DFT results

When the Sr₇Au₅(20-3) surface [C2/m, monoclinic] is calculated with r²SCAN, the surface energy γ is 0.48 J/m2.

We ran r²SCAN on the LaAl₂Ge₂(10-13) surface [P-3m1, trigonal] and found that its surface energy γ is 0.79 J/m2.

When the ordered GeSe₀.₈₇₅S₀.₁₂₅(001) surface [P-1, triclinic] is calculated with r2SCAN+rVV10, the surface energy γ is 0.25 J/m2.

When the HgBeTe₂(103) surface [I-42d, tetragonal] is calculated with r2SCAN+rVV10, the surface energy γ is 0.51 J/m2.

We ran r2SCAN+rVV10 on the Er₅Tl₃(103) surface [I4/mcm, tetragonal] and found that its surface energy γ is 1.39 J/m2.

We ran r²SCAN on the NbSi₁₅B₈P₈(110) surface [C2, monoclinic] (remark: may be polar) and found that its surface energy γ is 1.64 J/m2.

When the ThPtSi(103) surface [I4₁md, tetragonal] is calculated with r²SCAN, the surface energy γ is 1.62 J/m2.

We ran r²SCAN on the Mg₂Cu(011) surface [Fddd, orthorhombic] and found that its surface energy γ is 1.03 J/m2.

When the (110) surface of Cr3GeN [P-421m] is calculated with r²SCAN, the surface energy γ is 1.38 J/m2.

When the Sc₂Co₃Ge₅(010) surface [Cmc2₁, orthorhombic] (spin polarisation off) is calculated with GGA-PBEsol, the surface energy γ is 1.24 J/m2.

When the ordered La₄Sn₀.₂₅Si₂.₇₅(301) surface [P-4, tetragonal] is calculated with r²SCAN, the surface energy γ is 1.01 J/m2.

When the RbTb₂Ag₃Te₅(131) surface [Cmcm, orthorhombic] is calculated with r2SCAN+rVV10, the surface energy γ is 0.49 J/m2.